Computed values

Measurements on undoped GeSe (orthorhombic, Pnma) find a band gap of 1.16 eV. When neutral antisite Ge on the Se sublattice in orthorhombic GeSe (supercell of 32 atoms) is calculated with PBE0, the calculated widest gap near the Fermi level is 1.115 eV and the calculated gap between filled and empty levels is 1.115 eV. When hexagonal Cu2GaBi (P-6m2) is calculated with AM05 (remark: doubtful), the density of states within about 0.4 eV of the Fermi level is 0.307 states/eV per atom.